[r2SCAN+rVV10] amorphous SiO2 with 4.1 OH per nm², O atom (in a molecule with no bond to the surface; bonded to H and C; donating an H bond to O) of intact adsorbed acetylacetone (enol), coverage 0.69 per nm² (remark: one small patch, and a learned potential made the glass; the surface is metastable, as it has a lower form): oxygen–hydrogen bond length = 1.04 angstrom, oxygen–carbon bond length = 1.32 angstrom, d(H···O) of the donated H-bond = 1.45 angstrom, height h above the top non-H atom of the adsorbate-free slab = -0.7 angstrom